DFT results

TiO2-II (space group Pbcn), V substituting for Ti, 1 in 8; HSEsol; theoretical energy of the lowest unoccupied state relative to the highest occupied state 2.854 eV; total spin magnetic moment of the cell 1 μB; largest local magnetic moment (spin contribution) 0.984 μB